Calculated properties

DFT (r2SCAN) predicts that Mg2Rh5NiB2 (P4/mbm, tetragonal) has a lattice constant a of 9.283 Å and a lattice constant c of 2.888 Å. HISS gives Ti2RuNiSb2 (I-42d, tetragonal) a calculated band gap of 0.79 eV. EAM (force field) predicts that PdCu2Au2 (C2/m, monoclinic) has a shear modulus (Hill average) of 35.23 GPa, a Young's modulus (Hill average) of 97.91 GPa, a highest zone-centre vibration of the computed cell of 183.6 cm⁻¹, an energy of mixing from PdCu4 and PdAu4 in the I4/m structure of -84.66 meV/atom, a Poisson's ratio (Hill average) of 0.390 and a longitudinal speed of sound in a polycrystal of 3.692 km/s. DFT (r2SCAN) gives an aluminum substitutional in hcp Co (P63/mmc, hexagonal) (sublattice concentration 1/36) a density of states within about 0.4 eV of the Fermi level of 0.849 states/eV per atom, a spin polarisation near the Fermi level of -66.20 % and a largest spin moment on one atom of 1.847 μB. hybrid DFT (HSE06) predicts that LiMgBN2 (I-4m2, tetragonal) has a calculated smallest direct gap of 4.692 eV. SOGGA gives bismuth on the selenium site in famatinite-type Cu3AsSe4 (sublattice concentration 1/16) a density of states within about 0.4 eV of the Fermi level of 0.397 states/eV per atom. hybrid DFT (HSE06) predicts that the (100) surface of TiNi2Cu (Pmmn) (8.3 Å film) (remark: doubtful: it includes the strain energy of another functional's geometry) has a surface energy of 2.01 J/m². hybrid DFT (HSE06) gives the MoNi3 (10-10) surface (P63/mmc, hexagonal) (film thickness 13.0 Å) a density of states within about 0.2 eV of the Fermi level of 0.429 states/eV per atom. TM gives Sc3IrO (Cmcm, orthorhombic) a density of states within about 0.4 eV of the Fermi level of 0.749 states/eV per atom. DFT-LDA predicts that a neutral vacancy on the gallium sublattice in PtGaGe (F-43m, cubic) (24-site supercell) (remark: doubtful) has a density of states within about 0.4 eV of the Fermi level of 0.394 states/eV per atom. rMS-RPBEl predicts that a neutral vacancy on the niobium sublattice (next to 4 Mo and 4 Nb) in Nb2WMo (F-43m, cubic) (32-site supercell) has a density of states within about 0.4 eV of the Fermi level of 0.740 states/eV per atom. MS0 gives MnN2Cl2 (C2/m, monoclinic) (remark: not the ground state) a largest spin moment on one atom of 4.559 μB. BEEF-vdW gives a neutral vacancy on the oxygen sublattice (site 2 of 2) in La2IrRhP2O2 (P-4m2, tetragonal) (32-site supercell) a density of states within about 0.4 eV of the Fermi level of 0.516 states/eV per atom. DFT-LDA predicts that sulfur on the selenium site (site 2 of 3) in a sheet of Hf2PtSe3Te3 (sublattice concentration 1/9) (remark: doubtful: it includes the strain energy of another functional's geometry) has a substitution energy of -0.56 eV. rVV10 predicts that antimony on the sulfur site in UPS (P4/nmm, tetragonal) (25% Sb doping) has a density of states within about 0.4 eV of the Fermi level of 1.573 states/eV per atom, a spin polarisation near the Fermi level of 79.68 %, a net spin moment of the cell of 8.54 μB and a largest spin moment on one atom of 2.247 μB. r2SCAN+rVV10 predicts that nickel on the copper site in YCu2O4 (C2/c, monoclinic) (sublattice concentration 1/8) has a substitution energy of -0.78 eV. HISS gives a (100) thin film of BaMgGa3 (about 14 Å thick, with indium in place of the outermost gallium) a work function of 3.77 eV. DFT (r2SCAN) predicts that HfCu2Ni (Pmn21, orthorhombic) has a density of states within about 0.4 eV of the Fermi level of 0.491 states/eV per atom and an energy of mixing from HfNi3 and HfCu3 in the Pmmn structure of 1.138 meV/atom. DFT-LDA gives MgCdZn2Te4 (P3m1) a calculated smallest direct gap of 0.893 eV. DFT (PBEsol) predicts that a neutral vacancy on the tin sublattice in Cs2Sn2O3 (R-3m, rhombohedral) (relative to the pure elements, supercell of 28 atoms) has a defect formation energy of 3.77 eV. DFT (r2SCAN) predicts that the Y2CuGa (110) surface (P4/mmm, tetragonal) (film thickness 7.3 Å) has a mean distance to the nearest neighbour of 2.956 Å, a distance between the film's outermost nuclei of 4.958 Å and a shortest distance between two atoms of 2.782 Å. SG4 predicts that bismuth on the zirconium site (site 1 of 2) in Hf3Zr4TaN8 (R-3m, rhombohedral) (sublattice concentration 1/8) has a substitution energy of 7.10 eV. PET-MAD-S 1.6 (machine-learned potential) predicts that PdSiGe2P2 (P1) has a transverse speed of sound in a polycrystal of 3.249 km/s and an elastic Debye temperature of 408.7 K. hybrid DFT (HSE06) predicts that ScInAlN3 (P2/m, monoclinic) has a calculated widest gap near the Fermi level of 2.412 eV and a calculated gap between filled and empty levels of 2.412 eV.